Computed values

| Compound | Symmetry | System | Theory | Result |
|---|---|---|---|---|
| Pd₄Pt₂Ge₃ | Amm2 | - | DFT (LDA) | mean density of states in a window of roughly ±0.4 eV centred on EF 0.224 states/eV per atom |
| Zr₃ScIn₂Al₂ | I4mm | - | WC | mean density of states in a window of roughly ±0.4 eV centred on EF 0.763 states/eV per atom |
| Ti₆Nb₄CoPd | I4/mmm | (110) biaxial strain, ε = +1.5% | DFT-PBEsol | mean density of states in a window of roughly ±0.4 eV centred on EF 1.267 states/eV per atom; half-trace of the in-plane stress tensor (compression negative) 1.704 GPa |
| PtSi₂ | Fm3̄m | - | rMS-RPBEl | mean density of states in a window of roughly ±0.4 eV centred on EF 0.293 states/eV per atom |
| Mg₂RhAl₂In | C2/m | - | rev-vdW-DF2 | mean density of states in a window of roughly ±0.4 eV centred on EF 0.370 states/eV per atom |
| Sc₃ZnO | Pm3̄m | - | MS0 | mean density of states in a window of roughly ±0.4 eV centred on EF 0.449 states/eV per atom |
| ScNi2Si2 | I4/mmm | on the lattice of EuNi2Si2 | OFR2 | mean density of states in a window of roughly ±0.4 eV centred on EF 0.686 states/eV per atom |
| ZrZn₅ | P2/m | - | DFT-r2SCAN | mean density of states in a window of roughly ±0.4 eV centred on EF 0.363 states/eV per atom |
| YZrCo₃Al | R3m | - | vdW-DF3-opt1 | mean density of states in a window of roughly ±0.4 eV centred on EF 0.990 states/eV per atom; enthalpy of mixing ΔH_mix from the R3̄m end members Zr₂Co₃Al and Y₂Co₃Al 28.92 meV per atom |
| MgScB4 | Pmmm | 1 + 1 superlattice | LDA (VWN) | mean density of states in a window of roughly ±0.4 eV centred on EF 0.207 states/eV per atom |
| Ta₅Bi | Cmmm | - | DFT-PBEsol | mean density of states in a window of roughly ±0.4 eV centred on EF 0.738 states/eV per atom; highest Γ-point phonon frequency of the simulation cell 185.0 cm⁻¹ |
| Nb₂Se | P4/nmm | - | HSE06+D3(BJ) | mean density of states in a window of roughly ±0.4 eV centred on EF 0.395 states/eV per atom |